We ran transition-state theory on r2SCAN+rVV10 on the reaction AlCl3 → AlCl2* + Cl* at a full inhibitor layer of butanethiol (bound by BuSH → C4H9* + S* + ½ H2; 2.7 per nm²) on bare W(110) (1.48 nm² cell, gas at 10 Pa) (remark: not checked against measurements; an unconfirmed saddle; the inhibitors move aside, over an unknown barrier; the product can fall back, so it assumes a further step that takes 1 s; with estimated vibrations) and found that its log10 of the net rate per site in s⁻¹, ignoring competing reactions (150 °C) is -0.4, its log10 of the net rate per site in s⁻¹, ignoring competing reactions (250 °C) is -0.4 and its log10 of the net rate per site in s⁻¹, ignoring competing reactions (350 °C) is -0.3. When oxygen interstitial in the subsurface region of IrSi(011) (Si-terminated) (axes b < a < c, the most weakly bound atom of an adsorbed layer of 5.1 O atoms/nm² (4 per cell), with the others left on the surface, most stable site up to 2.15 Å deep) is calculated with r2SCAN+rVV10 on rescaled rev-vdW-DF2 geometries (remark: the same calculation in rev-vdW-DF2 missed its lab check on pure metals; the layer reconstructs the surface, and other reconstructions may be lower; a whole plane shifted sideways, so it may depend on the slab's size; metastable, as a structure with another adatom moved lies lower; reference state: metastable, as a structure with a displaced host atom lies lower), the energy relative to O on the surface is 1.02 eV.